| Crystal | Method | Remark | Result | experimental value |
|---|---|---|---|---|
| GaSb/AlAsSb (Sb content 87.5%) heterojunction, (001) orientation, at the in-plane lattice constant of GaSb | HSE06 + SOC | - | conduction-band edge of AlAs0.125Sb0.875 above that of GaSb 0.406 eV; valence-band edge of GaSb above that of AlAs0.125Sb0.875 0.513 eV; calculated band gap of GaSb 0.589 eV; calculated band gap of AlAs0.125Sb0.875 1.508 eV | - |
| Hg0.5625Zn0.4375S0.9375Te0.0625/ZnSe on GaAs(001) | HSE06 + SOC | - | conduction-band edge of ZnSe above that of Hg0.5625Zn0.4375S0.9375Te0.0625 1.184 eV; valence-band edge of Hg0.5625Zn0.4375S0.9375Te0.0625 above that of ZnSe -0.077 eV; calculated band gap of Hg0.5625Zn0.4375S0.9375Te0.0625 1.211 eV; calculated band gap of ZnSe 2.318 eV | - |
| Al0.8125Ga0.1875As0.625Sb0.375/Al0.6875Ga0.3125As0.5P0.0625Sb0.4375 heterojunction, (001) orientation, at the in-plane lattice constant of InP | HSE06 + SOC | - | conduction-band edge of Al0.6875Ga0.3125As0.5P0.0625Sb0.4375 above that of Al0.8125Ga0.1875As0.625Sb0.375 0.051 eV; valence-band edge of Al0.8125Ga0.1875As0.625Sb0.375 above that of Al0.6875Ga0.3125As0.5P0.0625Sb0.4375 -0.071 eV; calculated band gap of Al0.8125Ga0.1875As0.625Sb0.375 1.522 eV; calculated band gap of Al0.6875Ga0.3125As0.5P0.0625Sb0.4375 1.503 eV | - |
| In0.6875Al0.125Ga0.1875As/InGaAs (In content 68.75%) heterojunction, (001) orientation, at the in-plane lattice constant of In0.6875Ga0.3125As | HSE06 + SOC | - | conduction-band edge of In0.6875Ga0.3125As above that of In0.6875Al0.125Ga0.1875As -0.159 eV; valence-band edge of In0.6875Al0.125Ga0.1875As above that of In0.6875Ga0.3125As -0.070 eV; calculated band gap of In0.6875Al0.125Ga0.1875As 0.687 eV; calculated band gap of In0.6875Ga0.3125As 0.457 eV | - |
| Sr0.5Pb0.5TiO3/KNbO3 on KNbO3(001) | a dielectric-dependent hybrid + SOC | this method failed a lab check: barrier for electrons | conduction-band edge of KNbO3 above that of Sr0.5Pb0.5TiO3 -0.553 eV | - |
| In0.3125Al0.125Ga0.5625P/GaAs on GaAs(001) | HSE06 + SOC | - | conduction-band edge of GaAs above that of In0.3125Al0.125Ga0.5625P -0.266 eV; valence-band edge of In0.3125Al0.125Ga0.5625P above that of GaAs -0.453 eV; calculated band gap of In0.3125Al0.125Ga0.5625P 2.023 eV; calculated band gap of GaAs 1.304 eV | - |
| HgCdS (Hg content 25%)/CdS heterojunction, (110) orientation, at the in-plane lattice constant of InP | HSE06 + SOC | - | conduction-band edge of CdS above that of Hg0.25Cd0.75S 0.317 eV; valence-band edge of Hg0.25Cd0.75S above that of CdS 0.170 eV; calculated band gap of Hg0.25Cd0.75S 1.600 eV; calculated band gap of CdS 2.087 eV | - |
| ZnMgS (Zn content 37.5%)/ZnSeTe (Te content 31.25%) heterojunction, (001) orientation, at the in-plane lattice constant of GaAs | HSE06 + SOC | - | conduction-band edge of ZnSe0.6875Te0.3125 above that of Zn0.375Mg0.625S -0.262 eV; valence-band edge of Zn0.375Mg0.625S above that of ZnSe0.6875Te0.3125 -1.755 eV; calculated band gap of Zn0.375Mg0.625S 3.852 eV; calculated band gap of ZnSe0.6875Te0.3125 1.835 eV | - |
| Hg0.6875Zn0.3125S0.75Se0.25/Hg0.25Cd0.6875Mg0.0625S heterojunction, (110) orientation, at the in-plane lattice constant of InP | HSE06 + SOC | - | conduction-band edge of Hg0.25Cd0.6875Mg0.0625S above that of Hg0.6875Zn0.3125S0.75Se0.25 0.465 eV; valence-band edge of Hg0.6875Zn0.3125S0.75Se0.25 above that of Hg0.25Cd0.6875Mg0.0625S 0.425 eV; calculated band gap of Hg0.6875Zn0.3125S0.75Se0.25 0.802 eV; calculated band gap of Hg0.25Cd0.6875Mg0.0625S 1.692 eV | - |
| MgSe0.0625Te0.9375/InSb on InSb(110) | HSE06 + SOC | this method failed a lab check: barrier for electrons | conduction-band edge of InSb above that of MgSe0.0625Te0.9375 -1.172 eV | - |
| GaAs/AlAs0.9375Sb0.0625 on GaAs(001) | HSE06 + SOC | - | conduction-band edge of AlAs0.9375Sb0.0625 above that of GaAs 0.056 eV; valence-band edge of GaAs above that of AlAs0.9375Sb0.0625 0.418 eV; calculated band gap of GaAs 1.304 eV; calculated band gap of AlAs0.9375Sb0.0625 1.778 eV | - |
| In0.0625Al0.875Ga0.0625N/AlGaN (Al content 43.75%) heterojunction, (0001) orientation, at the in-plane lattice constant of AlN | HSE06 + SOC | - | conduction-band edge of Al0.4375Ga0.5625N above that of In0.0625Al0.875Ga0.0625N -0.342 eV; calculated band gap of In0.0625Al0.875Ga0.0625N 4.840 eV; calculated band gap of Al0.4375Ga0.5625N 4.265 eV | - |
| AlAsSb (Sb content 31.25%)/GaAsSb (Sb content 37.5%) heterojunction, (001) orientation, at the in-plane lattice constant of GaAs0.625Sb0.375 | HSE06 + SOC | - | conduction-band edge of GaAs0.625Sb0.375 above that of AlAs0.6875Sb0.3125 -0.321 eV; valence-band edge of AlAs0.6875Sb0.3125 above that of GaAs0.625Sb0.375 -0.510 eV; calculated band gap of AlAs0.6875Sb0.3125 1.597 eV; calculated band gap of GaAs0.625Sb0.375 0.766 eV | - |
| In0.4375Ga0.5625As/In0.4375Al0.5625As0.0625P0.9375 on GaAs(001) | HSE06 + SOC | - | conduction-band edge of In0.4375Al0.5625As0.0625P0.9375 above that of In0.4375Ga0.5625As 0.474 eV; valence-band edge of In0.4375Ga0.5625As above that of In0.4375Al0.5625As0.0625P0.9375 0.889 eV; calculated band gap of In0.4375Ga0.5625As 0.784 eV; calculated band gap of In0.4375Al0.5625As0.0625P0.9375 2.147 eV | - |
| In0.125Al0.875P0.8125Sb0.1875/Ge on GaAs(110) | HSE06 + SOC | this method failed a lab check: barrier for electrons | conduction-band edge of Ge above that of In0.125Al0.875P0.8125Sb0.1875 0.066 eV | - |
| Ge/Si heterojunction, (110) orientation, at the in-plane lattice constant of Si0.5Ge0.5 | HSE06 + SOC | - | conduction-band edge of Si above that of Ge -0.392 eV; valence-band edge of Ge above that of Si 0.819 eV; calculated band gap of Ge 0.548 eV; calculated band gap of Si 0.975 eV | the interface of Si with Ge: conduction band offset 0.222 eV (in size, 298 K, n-Ge on p-Si heterojunction, capacitance-voltage), valence band offset 0.81 eV (Ge's edge is the higher, (001) face, pseudomorphic, Ge strained to cubic Si, in situ XPS) |
| In0.3125Al0.6875As0.9375P0.0625/InAsP (P content 43.75%) heterojunction, (110) orientation, at the in-plane lattice constant of InP | HSE06 + SOC | - | conduction-band edge of InAs0.5625P0.4375 above that of In0.3125Al0.6875As0.9375P0.0625 -0.620 eV; valence-band edge of In0.3125Al0.6875As0.9375P0.0625 above that of InAs0.5625P0.4375 -0.233 eV; calculated band gap of In0.3125Al0.6875As0.9375P0.0625 1.644 eV; calculated band gap of InAs0.5625P0.4375 0.791 eV | - |
| Zn0.875Mg0.125S0.6875Te0.3125/Zn0.375Cd0.4375Mg0.1875S on ZnSe(001) | HSE06 + SOC | - | conduction-band edge of Zn0.375Cd0.4375Mg0.1875S above that of Zn0.875Mg0.125S0.6875Te0.3125 -0.312 eV; valence-band edge of Zn0.875Mg0.125S0.6875Te0.3125 above that of Zn0.375Cd0.4375Mg0.1875S 1.061 eV; calculated band gap of Zn0.875Mg0.125S0.6875Te0.3125 2.100 eV; calculated band gap of Zn0.375Cd0.4375Mg0.1875S 2.849 eV | - |
| Zn0.5625Mg0.4375Se0.0625Te0.9375/ZnMgTe (Zn content 31.25%) heterojunction, (110) orientation, at the in-plane lattice constant of Zn0.3125Mg0.6875Te | HSE06 + SOC | - | conduction-band edge of Zn0.3125Mg0.6875Te above that of Zn0.5625Mg0.4375Se0.0625Te0.9375 0.222 eV; valence-band edge of Zn0.5625Mg0.4375Se0.0625Te0.9375 above that of Zn0.3125Mg0.6875Te 0.227 eV; calculated band gap of Zn0.5625Mg0.4375Se0.0625Te0.9375 2.098 eV; calculated band gap of Zn0.3125Mg0.6875Te 2.547 eV | - |
| GaP/Al0.3125Ga0.6875As0.25P0.75 heterojunction, (110) orientation, at the in-plane lattice constant of GaP | HSE06 + SOC | - | conduction-band edge of Al0.3125Ga0.6875As0.25P0.75 above that of GaP -0.228 eV; valence-band edge of GaP above that of Al0.3125Ga0.6875As0.25P0.75 -0.051 eV; calculated band gap of GaP 2.218 eV; calculated band gap of Al0.3125Ga0.6875As0.25P0.75 1.939 eV | - |
| β-(Al0.25Ga0.75)2O3/β-(Al0.75In0.25)2O3 heterojunction, (001) orientation, at the in-plane lattice constant of β-Ga2O3 | a dielectric-dependent hybrid + SOC | - | conduction-band edge of β-(Al0.75In0.25)2O3 above that of β-(Al0.25Ga0.75)2O3 0.394 eV; calculated band gap of β-(Al0.25Ga0.75)2O3 5.391 eV; calculated band gap of β-(Al0.75In0.25)2O3 6.107 eV | - |
| InGaP (In content 31.25%)/InAlP (In content 37.5%) heterojunction, (001) orientation, at the in-plane lattice constant of GaAs | HSE06 + SOC | - | conduction-band edge of In0.375Al0.625P above that of In0.3125Ga0.6875P -0.194 eV; valence-band edge of In0.3125Ga0.6875P above that of In0.375Al0.625P 0.375 eV; calculated band gap of In0.3125Ga0.6875P 1.960 eV; calculated band gap of In0.375Al0.625P 2.141 eV | - |
| Al0.3125Ga0.6875P/Al0.625Ga0.375P on GaP(001) | HSE06 + SOC | - | conduction-band edge of Al0.625Ga0.375P above that of Al0.3125Ga0.6875P -0.195 eV; valence-band edge of Al0.3125Ga0.6875P above that of Al0.625Ga0.375P 0.183 eV; calculated band gap of Al0.3125Ga0.6875P 2.218 eV; calculated band gap of Al0.625Ga0.375P 2.206 eV | - |
| GaAs0.1875P0.3125Sb0.5/GaAsP (P content 75%) heterojunction, (110) orientation, at the in-plane lattice constant of GaAs | HSE06 + SOC | - | conduction-band edge of GaAs0.25P0.75 above that of GaAs0.1875P0.3125Sb0.5 0.074 eV; valence-band edge of GaAs0.1875P0.3125Sb0.5 above that of GaAs0.25P0.75 0.718 eV; calculated band gap of GaAs0.1875P0.3125Sb0.5 0.913 eV; calculated band gap of GaAs0.25P0.75 1.704 eV | - |
| β-Al0.5In0.25Ga1.25O3/β-AlIn0.25Ga0.75O3 heterojunction, (−201) orientation, at the in-plane lattice constant of β-Ga2O3 | a dielectric-dependent hybrid + SOC | - | conduction-band edge of β-AlIn0.25Ga0.75O3 above that of β-Al0.5In0.25Ga1.25O3 0.351 eV; calculated band gap of β-Al0.5In0.25Ga1.25O3 5.183 eV; calculated band gap of β-AlIn0.25Ga0.75O3 5.746 eV | - |
| PbSnO3/BaZr0.5Ge0.5O3 heterojunction, (001) orientation, at the in-plane lattice constant of PbSnO3 | a dielectric-dependent hybrid + SOC | this method failed a lab check: barrier for electrons | conduction-band edge of BaZr0.5Ge0.5O3 above that of PbSnO3 2.210 eV | - |
| CdMgTe (Cd content 43.75%)/CdTe heterojunction, (001) orientation, at the in-plane lattice constant of CdTe | HSE06 + SOC | - | conduction-band edge of CdTe above that of Cd0.4375Mg0.5625Te -0.518 eV; valence-band edge of Cd0.4375Mg0.5625Te above that of CdTe -0.355 eV; calculated band gap of Cd0.4375Mg0.5625Te 2.139 eV; calculated band gap of CdTe 1.266 eV | - |
| Al0.125Ga0.875As0.75P0.25/AlP on GaAs(001) | HSE06 + SOC | - | conduction-band edge of AlP above that of Al0.125Ga0.875As0.75P0.25 -0.534 eV; valence-band edge of Al0.125Ga0.875As0.75P0.25 above that of AlP 0.768 eV; calculated band gap of Al0.125Ga0.875As0.75P0.25 1.652 eV; calculated band gap of AlP 1.886 eV | - |
| Ba0.5Pb0.5SnO3/K0.5Ag0.5TaO3 heterojunction, (001) orientation, at the in-plane lattice constant of SrSnO3 | a dielectric-dependent hybrid + SOC | this method failed a lab check: barrier for electrons | conduction-band edge of K0.5Ag0.5TaO3 above that of Ba0.5Pb0.5SnO3 0.558 eV | - |
| β-Al1.25In0.25Ga0.5O3/β-(Al0.75In0.25)2O3 heterojunction, (−201) orientation, at the in-plane lattice constant of β-(Al0.75In0.25)2O3 | a dielectric-dependent hybrid + SOC | - | conduction-band edge of β-(Al0.75In0.25)2O3 above that of β-Al1.25In0.25Ga0.5O3 0.268 eV; calculated band gap of β-Al1.25In0.25Ga0.5O3 5.926 eV; calculated band gap of β-(Al0.75In0.25)2O3 6.111 eV | - |
| ZnSe/Zn0.875Cd0.125S0.1875Se0.8125 heterojunction, (001) orientation, at the in-plane lattice constant of ZnSe | HSE06 + SOC | - | conduction-band edge of Zn0.875Cd0.125S0.1875Se0.8125 above that of ZnSe -0.125 eV; valence-band edge of ZnSe above that of Zn0.875Cd0.125S0.1875Se0.8125 0.067 eV; calculated band gap of ZnSe 2.323 eV; calculated band gap of Zn0.875Cd0.125S0.1875Se0.8125 2.265 eV | - |
| Cd0.75Mg0.25Te/Cd0.25Mg0.75Te on Hg0.3125Cd0.6875Te(001) | HSE06 + SOC | - | conduction-band edge of Cd0.25Mg0.75Te above that of Cd0.75Mg0.25Te 0.461 eV; valence-band edge of Cd0.75Mg0.25Te above that of Cd0.25Mg0.75Te 0.325 eV; calculated band gap of Cd0.75Mg0.25Te 1.641 eV; calculated band gap of Cd0.25Mg0.75Te 2.426 eV | - |